Crystal	Symmetry	Theory	Remark	Result
VTaGe	P-62m, No. 189	r²SCAN	-	ρ_calc 10.96 g/cm³; ⟨dNN⟩ 2.558 Å; length of lattice vector a 6.792 Å; lattice parameter c 3.466 Å; mean interatomic distance between vanadium and its 12 nearest neighbouring atoms 2.810 Å
Cu3Ni3Sn2	Pm	r²SCAN	-	ρ_calc 9.504 g/cm³; ⟨dNN⟩ 2.585 Å; length of lattice vector a 4.682 Å; b lattice parameter 4.280 Å; lattice parameter c 5.267 Å; lattice angle β of the conventional cell 90.47 deg
NaLa2TlSe3S	Pm, No. 6	PBEsol	-	ρ_calc 5.558 g/cm³; ⟨dNN⟩ 2.976 Å; length of lattice vector a 7.487 Å; b lattice parameter 4.311 Å; lattice parameter c 7.641 Å; lattice angle β of the conventional cell 110.3 deg
Te2O3Cl2	P-1	HSE06+D3	-	ρ_calc 4.174 g/cm³; ⟨dNN⟩ 2.032 Å; length of lattice vector a 5.757 Å; b lattice parameter 6.848 Å; lattice parameter c 8.287 Å; ⟨dNN⟩ for Cl 2.403 Å
MnPtFe10	P1	PBEsol	doubtful	ρ_calc 10.64 g/cm³; ⟨dNN⟩ 2.388 Å; length of lattice vector a 4.648 Å; b lattice parameter 4.998 Å; lattice parameter c 6.294 Å; mean interatomic distance between manganese and its 12 nearest neighbouring atoms 2.468 Å
Ta5W3	R32, No. 155	r²SCAN	-	ρ_calc 17.19 g/cm³; ⟨dNN⟩ 2.669 Å; length of lattice vector a 7.371 Å; lattice parameter c 8.973 Å; mean interatomic distance between tantalum and its 12 nearest neighbouring atoms 2.956 Å; mean interatomic distance between tungsten and its 12 nearest neighbouring atoms 2.982 Å
ordered Si0.75Ge0.25	Fmm2, No. 42	r²SCAN	-	ρ_calc 2.981 g/cm³; ⟨dNN⟩ 2.362 Å; mean interatomic distance between silicon and its 4 nearest neighbouring atoms 2.375 Å; mean interatomic distance between germanium and its 4 nearest neighbouring atoms 2.405 Å
Y8Ge3Se5	R-3m, No. 166	PBEsol	-	ρ_calc 5.776 g/cm³; ⟨dNN⟩ 2.848 Å; length of lattice vector a 8.133 Å; lattice parameter c 19.93 Å; mean interatomic distance between yttrium and its 6 nearest neighbouring atoms 2.877 Å
In3Bi3Te2Se4	P1, No. 1	PBEsol	-	ρ_calc 7.087 g/cm³; ⟨dNN⟩ 2.981 Å; length of lattice vector a 7.312 Å; b lattice parameter 7.314 Å; lattice parameter c 8.183 Å; mean interatomic distance between tellurium and its 6 nearest neighbouring atoms 3.184 Å
BeZnSi2As4	I-4, No. 82	PBEsol	-	ρ_calc 4.447 g/cm³; ⟨dNN⟩ 2.310 Å; length of lattice vector a 5.452 Å; lattice parameter c 10.81 Å; mean interatomic distance between silicon and its 4 nearest neighbouring atoms 2.371 Å
Mg3BePo4	P-43m	HSE06	-	ρ_calc 5.681 g/cm³; ⟨dNN⟩ 2.686 Å; length of lattice vector a 6.450 Å; mean interatomic distance between beryllium and its 4 nearest neighbouring atoms 2.574 Å; mean interatomic distance between magnesium and its 4 nearest neighbouring atoms 2.873 Å
SnSiS3	R3c, No. 161	rev-vdW-DF2	-	ρ_calc 3.050 g/cm³; ⟨dNN⟩ 2.215 Å; length of lattice vector a 6.575 Å; lattice parameter c 21.20 Å; mean interatomic distance between silicon and its 3 nearest neighbouring atoms 2.055 Å; mean interatomic distance between tin and its 3 nearest neighbouring atoms 2.854 Å
ordered Hf1.5Zr1.5Ir2Cu	C2/m, No. 12	r²SCAN	-	ρ_calc 13.59 g/cm³; ⟨dNN⟩ 2.814 Å; length of lattice vector a 9.139 Å; b lattice parameter 6.632 Å; lattice parameter c 7.247 Å; lattice angle β of the conventional cell 108.5 deg
ordered Li2PbSn0.5Ge0.5S2Se2	P2, No. 3	PBEsol	-	ρ_calc 4.987 g/cm³; ⟨dNN⟩ 2.469 Å; length of lattice vector a 6.751 Å; b lattice parameter 6.762 Å; lattice parameter c 7.861 Å; lattice angle β of the conventional cell 90.08 deg
Pd3Ni5	Cmmm	PBEsol	-	ρ_calc 10.53 g/cm³; ⟨dNN⟩ 2.536 Å; length of lattice vector a 7.178 Å; b lattice parameter 7.350 Å; lattice parameter c 3.663 Å; mean interatomic distance between palladium and its 12 nearest neighbouring atoms 2.582 Å
TaVCo	Ima2, No. 46	r²SCAN	-	ρ_calc 11.58 g/cm³; ⟨dNN⟩ 2.474 Å; length of lattice vector a 4.840 Å; b lattice parameter 5.909 Å; lattice parameter c 5.834 Å; mean interatomic distance between tantalum and its 15 nearest neighbouring atoms 2.880 Å